With HSE06, we obtain for a vacancy of Zr in monoclinic ZrO2 (space group P21/c) (charge -1, spin 1/2, about C1 symmetry, nucleus: Zr with 7 O at 2.06 to 2.28 Å, 5.8 Å from the atom with the most spin) (remark: the state is in doubt; the isotropic part is numerically unsure by about 3 MHz; the isotropic part lacks core polarization) an isotropic component of the ⁹¹Zr hyperfine tensor of -0.66 MHz.